First-principles data

r2SCAN meta-GGA predicts that a Ga atom (neighbours O at 1.83, 1.84, 1.86 and 1.91 Å; nearest metal In at 3.02 Å; 5.27 Å from the defect) at an O vacancy holding one H (charge 0; as H on metal; the missing O was bonded to 1 In and 2 Zn; nearest metals Zn at 1.5 Å, Zn at 2.2 Å, In at 2.3 Å, Ga at 3.0 Å and Zn at 3.4 Å) in reduced-density amorphous InGaZnO₄ (ρ = 5.53 g cm⁻³) (remark: not checked against measurements; a learned potential made the glass; it may ionize in a larger cell; this method's Ga and In couplings were 30 to 70% too small in two measured radicals; the isotropic part lacks core polarization; this form is never the stable one in HSE06) has a ⁶⁹Ga isotropic HFC constant of 54.2 MHz, a smallest-magnitude principal value of the ⁶⁹Ga hyperfine tensor of 52.0 MHz, a gallium-69 principal hyperfine parameter A of intermediate magnitude of 52.0 MHz and a principal ⁶⁹Ga HFCC (largest in magnitude) of 58.5 MHz.
PBEsol on HSE06 geometries predicts that Mg on Hf's site next to Sc on Hf's site in HfO2 in Pca21 (charge 0, spin 1/2, about C1 symmetry, nucleus: Hf with 7 O at 2.07 to 2.23 Å, 2.12 Å from the atom with the most spin) (remark: a lower, rearranged state exists; the electron may be partly the host's own) has a spin density integrated over the atom's Voronoi cell of -0.011 electrons.